Computed values

NbCoAs [Pnma], neutral Co-on-Nb antisite, 24-atom cell by r²SCAN → mean radial shift ⟨Δr⟩ of the defect's first neighbours (negative if inward) -0.031 Å, maximum host-atom displacement 0.105 Å
Hf₅TiC₆ [P3̄m1], neutral C vacancy (V_{C}) (site 3 of 3), 36-atom cell, from the pure elements by r²SCAN → formation energy 1.33 eV
Mg2LaAg [F-43m], neutral Mg-on-La antisite, 64-atom cell, from the pure elements by r²SCAN → formation energy 1.36 eV
Nb8As3P5 [Amm2], neutral Nb vacancy (site 6 of 6), 32-atom cell, from the pure elements by LAK (remark: doubtful: it includes the strain energy of another functional's geometry) → formation energy 4.01 eV
NbS [P-3m1], Cd substituting for Nb, 1 in 18 by r²SCAN → lattice constant a 3.337 Å, cell parameter along the c axis 6.628 Å, mean dopant–neighbour distance over the 6 closest atoms 2.628 Å, relative change in volume per atom 2.369 %
Ag5F3Br2 [C2/m], neutral Ag vacancy (10-fold site), 30-atom cell, from the pure elements by r²SCAN+D3(BJ) (remark: doubtful: it includes the strain energy of another functional's geometry) → formation energy 0.76 eV
ZrNbNO₃ [P2₁], In replacing Zr (In_{Zr}), 1 in 4 by PBEsol → total magnetic moment per cell 1 μB, max. atomic spin moment ms 0.507 μB
WPd₂Ag [P4/mmm], Au replacing Ag (Au_{Ag}), 25% Au by r²SCAN → lattice constant a 2.783 Å, cell parameter along the c axis 8.040 Å, mean dopant–neighbour distance over the 12 closest atoms 2.853 Å, relative change in volume per atom 0.238 %
SnZr₂MoS₈ [C2/m] by GFN1-xTB (tight binding) → DOS near EF (about ±0.4 eV) 0.426 states/eV per atom
Pb4SnS3Se2 [Cm], Cl substituting for Se (next to 6 Pb), 1 in 6 by r²SCAN+SOC (remark: doubtful: it includes the strain energy of another functional's geometry) → energy of substitution -0.42 eV
Na₂InGaSe₄ [I4̄], (100) face, 6.7 Å film by HSE06 → avg. NN distance rNN 2.526 Å, slab thickness between the outermost nuclei 5.991 Å, shortest interatomic distance 2.308 Å
Ta₂Nb₄C₃N₃ [P3̄m1], neutral C interstitial (Cᵢ), 48-atom cell, from the pure elements by optB88-vdW (remark: doubtful: it includes the strain energy of another functional's geometry) → formation energy 4.54 eV
Au5In9Sn [Cm], Zn substituting for Au (site 1 of 5), 1 in 15 by HSE06 → energy of substitution 0.86 eV
MoWTe4 [Pmn21] by r²SCAN+SOC → DOS near EF (about ±0.4 eV) 0.255 states/eV per atom
Sr₃MnN₃ [P6₃/m], (0001) face, 5.2 Å film by MACE-MPA-0 (machine-learned potential) → γ_surf 0.52 J/m2
MgTiRhPt [P4̄2m] by r²SCAN → mean atomic volume 15.1 Å^3/atom
PdAu₈, (110) film, about 12 Å thick ({100} on the underlying cubic axes), with Cu for the outermost Au by HSE06 → computed Eg 0.00 eV
YNb₂O₆ [C2/m], (010) face, 7.6 Å film by SevenNet-0 (machine-learned potential) → γ_surf 0.60 J/m2
Hf₄MnRh₃ [P4/mmm] by r²SCAN → min. optical phonon freq. at Γ (imag. as negative) 53.02 cm⁻¹
Nb₃B₄ [C2/m] by vdW-DF2 → DOS near EF (about ±0.4 eV) 0.310 states/eV per atom
K₂TeBr₄ [I4/mmm] by PBEsol → single-crystal elastic constant C44 4.05 GPa, largest normal-mode wavenumber at the simulation cell's Brillouin-zone center 165.2 cm⁻¹, Poisson's ratio (Voigt–Reuss–Hill average) 0.274, longitudinal sound speed in the polycrystalline material 2.298 km/s, polycrystalline transverse sound velocity 1.283 km/s, Debye temperature derived from elastic moduli 129.9 K
Y₂ZnGeN₄ [Pm], As replacing N (As_{N}) (next to 2 Ge), 1 in 16 by r²SCAN → energy of substitution -1.59 eV
ordered HgSe₀.₂Te₀.₈ [I4̄] by PBEsol → mean atomic volume 33.5 Å^3/atom
Cu2InAlTe4 [I-42m], (100) surface, 6.1 Å film by r²SCAN → computed minimum direct band gap 1.180 eV
GeSi5 [P2/c], (010) surface, 10.9 Å film, hydrogen-capped by r²SCAN+rVV10 (remark: doubtful: the cell's symmetry or starting geometry may have kept it from a lower structure) → ionization potential 5.08 eV
Zr₂CoGa [P2₁/m] by HSE06 → DOS near EF (about ±0.2 eV) 0.486 states/eV per atom
InGaAlTe4 [I-4] by HSE06 (remark: doubtful: it includes the strain energy of another functional's geometry) → mixing enthalpy with respect to I4̄2m In₂AlTe₄ and I4̄2m Ga₂AlTe₄ -10.46 meV/atom
Ti4Si2CdSb5 [C2], close pair by LDA (remark: doubtful: it includes the strain energy of another functional's geometry) → energy change ΔE on forming the pair from isolated defects 0.333 eV
Y₃Pd₂ [P4/mbm], (100) face, 11.5 Å film by SevenNet-l3i5 (machine-learned potential) → γ_surf 0.77 J/m2
TiNb2Ru3 [P4/mmm], (110) surface, 8.6 Å film by HSE06 → DOS near EF (about ±0.2 eV) 0.518 states/eV per atom
Cu4Si [I4/m], (110) surface, 11.9 Å film by PET-OMat-S (machine-learned potential) → γ_surf 1.58 J/m2
HfFeGe [I4/mmm], (001) face, 6.6 Å film by optB86b-vdW → DOS near EF (about ±0.2 eV) 0.963 states/eV per atom, spin polarisation in the vicinity of the Fermi level 30.11 %, max. atomic spin moment ms 1.762 μB